Computed values

vacant O site near the boundary between non-crystalline SiO2 and non-crystalline InGaZnO4 (model 2) (5.7 Å into the amorphous SiO2 from interface 2) was studied in DFT-HSE06 (remark: one site in one model; a metastable level; this method missed its lab check), where its thermodynamic charge-state transition energy (+1/0) measured from the valence band top of amorphous InGaZnO4 equals 2.34 eV.
substitutional N on an O site with added F near the amorphous Al2O3/amorphous InGaZnO4 interface (2.5 Å into the amorphous InGaZnO4 from interface 1) was studied in TASK (remark: one site in one model; the glass itself may hold the carrier; includes a wider rearrangement of the stack; the same calculation in HSE06 missed its lab check), where its thermodynamic charge-state transition energy (+2/+1) measured from the valence band top of amorphous InGaZnO4 equals 0.45 eV.